Crystal	Symmetry	System	Theory	Remark	Result
F on O's site in amorphous InGaZnO4 of low density (4.75 g/cm³)	-	at an O site originally bonded to Ga at 1.82 Å, In at 2.06 Å, In at 2.11 Å, Fermi level at the conduction band minimum, against ½F2 and ½O2	DFT (r2SCAN)	a learned potential made the glass; not checked against measurements; one site in one model; in a larger cell the conduction band may take its electrons; the ion has left its site, so it's more like an interstitial near a neutral vacancy	charged-state formation energy (q = -1) 0.55 eV
hydroxylated m-HfO2(-111) slab with 2.3 singly coordinated and 2.3 bridge-bonded OH groups per nm² of surface	-	F atom (bonded to Hf; one of 2 alike) of intact adsorbed HfF4, coverage 0.76 per nm²	HSE06 ΔSCF on r2SCAN+rVV10 geometries	its lab check passed, but had no case like this	F 1s core-level binding energy (CLBE, from the surface's pre-adsorption vacuum level, aligned to one measured peak) 689.29 eV
β-trisilicon tetranitride	-	substitutional oxygen on the nitrogen site next to substitutional phosphorus on the silicon site (ON–PSi), charge -1, spin 1/2, on the N site with 3 Si at a mean 1.73 Å, about C1 symmetry, nucleus: N with 2 Si at 1.64 to 1.65 Å, 2.45 Å from the atom with the most spin	hybrid DFT (HSE06)	this charge is never the stable one	¹⁴N Fermi contact hyperfine constant 35.4 MHz; dipolar hyperfine coupling T of ¹⁴N (A∥ = A_iso + 2T) 4.54 MHz; ¹⁴N nuclear quadrupole coupling constant -1.35 MHz; ηQ 0.52; integrated spin magnetization in the atom's Voronoi volume 0.103 electrons; atomic s spin population ρs (PAW sphere) 0.012 electrons
substrate-free ZrO2 film 8 cation layers thick, cut parallel to the (-101) plane of the monoclinic P21/c crystal	-	with 3 HCl taken up on each face per 35 Å² cell	r2SCAN+rVV10	not checked against measurements	ECN of cation layer 1 from each surface, averaged over the two sides 6.5; ECN of cation layer 2 from each surface, averaged over the two sides 6.5; ECN of cation layer 3 from each surface, averaged over the two sides 6.6; ECN of cation layer 4 from each surface, averaged over the two sides 6.6
bare Ru(0001)	-	reaction Ru(EtCp)2 → C14H17Ru* + H* (by C-H scission; Ru(EtCp)2 = bis(ethylcyclopentadienyl)ruthenium) at a full inhibitor layer of bis(dimethylamino)dimethylsilane (bound by SiMe2(NMe2)2 → SiC6H17N2* + ½ H2; 1.9 per nm²), 1.57 nm² cell, gas at 10 Pa	transition-state theory on optB88-vdW//r2SCAN+rVV10	not checked against measurements; an unconfirmed saddle; the inhibitors move aside, over an unknown barrier; with estimated vibrations	Arrhenius activation energy for reaction from the adsorbed state (250 °C) 0.69 eV; log10 of the surface reaction rate constant relative to the adsorbed state, k in s⁻¹, T = 250 °C 6.2; log10 kr (reverse reaction, kr in s⁻¹) at 250 °C 8.4; log10 of the reactive sticking coefficient at 250 °C -4.4
CH3-functionalized a-SiO2 with 4.1 Si-CH3 sites per nm²	-	I atom (in HfI3; bonded to Hf; one of 3 alike) of reacted HfI4 (split into HfI3 (on O) and I (on Si)), coverage 0.69 per nm²	r2SCAN ΔSCF on r2SCAN+rVV10 geometries	not checked against measurements; one small patch, and a learned potential made the glass; other products may be lower	chemical shift ΔEb of the iodine 3d5/2 binding energy relative to iodine bonded to hafnium in HfI4 vapour -1.25 eV; initial-state contribution to the I 3d5/2 core-level shift relative to I bonded to Hf in gas-phase HfI4 -0.74 eV; I 3d5/2 core-level shift minus its initial-state part, relative to I bonded to Hf in gas-phase HfI4 -0.51 eV
bare NiAl(110)	-	surface Al atom (bonded to 6 Ni and 4 Al, and to B of the adsorbate; 0.1 Å above the adsorbate-free surface's top heavy atom) beside intact adsorbed BH3, coverage 1.08 per nm²	r2SCAN on r2SCAN+rVV10 geometries	-	ground-state QTAIM charge of Al 1.81 e; QTAIM charge of Al in the presence of the core hole, including the hole's charge 0.31 e
AlF3 in the amorphous phase	-	reaction Al(C2H5)2* + F* + Zn(C2H5)2(g) → Al(C2H5)3* + ZnF(C2H5)(g) at a top Al atom (originally bonded to 5 F), 1.39 nm² cell	ωB97M-V//r2SCAN+rVV10	not checked against measurements; a state may be metastable; one site of one small amorphous model	reaction energy of the ligand's uptake 1.85 eV
bare Si(100), with buckled dimers (p(2×2))	-	C atom (bonded to 2 F and C, and to Si of the surface; one of 2 alike) of intact adsorbed hexafluorobutadiene, coverage 0.85 per nm²	PBEsol ΔSCF on r2SCAN+rVV10 geometries	its lab check passed, but had no case like this	C 1s core-level binding energy (CLBE, from the surface's pre-adsorption vacuum level, aligned to one measured peak) 293.01 eV
AlN(0001) fully covered by NH2 and NH3 in a 3:1 ratio, one per top Al site	-	reaction N-H* + HfCpCl3 → N-HfCl3* + CpH (HfCpCl3 = trichloro(cyclopentadienyl)hafnium), 1.00 nm² cell, gas at 10 Pa	transition-state theory on r2SCAN+rVV10	this method missed its lab check on sticking probabilities; the polar slab has an unscreened field; the saddle may be that of another motion; with estimated vibrations	log10(net TOF / s⁻¹) at 150 °C, without competing reactions -15.0; log10(net TOF / s⁻¹) at 250 °C, without competing reactions -12.7; log10(net TOF / s⁻¹) at 350 °C, without competing reactions -11.2; log10(net TOF / s⁻¹) at 450 °C, without competing reactions -10.0
amorphous In-Zn oxide (In:Zn = 1:3)	-	O atom (bonded to 1 In and 3 Zn; 3.63 Å from the defect) at interstitial H (charge -1; as H on metal; nearest metals Zn at 1.6 Å, Zn at 1.9 Å, In at 2.7 Å, Zn at 2.9 Å and Zn at 2.9 Å)	DFT (r2SCAN)	such values missed their lab check; a learned potential made the glass; usually not the lowest form at this charge; includes a lasting rearrangement of the glass	¹⁷O quadrupolar coupling constant C_Q 3.48 MHz; asymmetry parameter η of the electric field gradient tensor 0.33
Cl-terminated Si(001)-(2×1)	-	reaction GeCl2(g) + Cl* → GeCl3* (insertion in a surface bond) at a surface Ge atom next to Ge, 2.36 nm² cell	r2SCAN+rVV10	-	R(Ge-Ge) in the transition-state geometry, new bond 2.69 Å; TS distance between the Ge and Cl atoms that become bonded 2.45 Å; R(Ge-Cl) in the transition-state geometry, bond broken 2.54 Å; lower bound on the imaginary frequency of the transition state 105 cm⁻¹
Al1 As4 In3	P-43m, cubic	phosphorus in an interstitial position (P_i), an ordered alloy, with the pure elements as reservoirs	hybrid DFT (HSE06)	a lower state may be missing; not checked against measurements	defect formation enthalpy with the Fermi energy at midgap 2.54 eV; most stable charge state with the Fermi level at midgap 1 e; E_form at the VBM (q = +1) 2.02 eV; E_form at the VBM (q = 0) 2.86 eV
isolated system of one neutral tin atom and one neutral barium atom	-	lowest electronic state found, classical scattering by the repulsive part of the potential, by centre-of-mass energy	scalar-relativistic MP2	not checked against measurements	diffusion cross-section Q⁽¹⁾ at E = 100 eV 6.13 Å²; diffusion cross-section Q⁽¹⁾ at E = 300 eV 3.81 Å²; diffusion cross-section Q⁽¹⁾ at E = 1000 eV 2.14 Å²; diffusion cross-section Q⁽¹⁾ at E = 3000 eV 1.14 Å²
thin melt-quenched Ta film on fcc Ir(100)	-	layer of 26 atoms per nm², mean of 2 samples, 118 Å² surface cell	r2SCAN + Boltzmann transport	this method missed its lab check; a learned potential made the layer; so thin a layer can crystallize, which makes the result depend on the cell; the samples are probably one ordered structure	diffuse scattering fraction 1 - p (0 for specular scattering) 0.588; Δρ·d per surface, thick-film limit 4.36 μΩ cm nm
the reaction SiI* → I* + Si* on Si-terminated CoSi2(111)	-	-	optB88-vdW//rev-vdW-DF2	not checked against measurements	ΔrE for separately adsorbed species -0.12 eV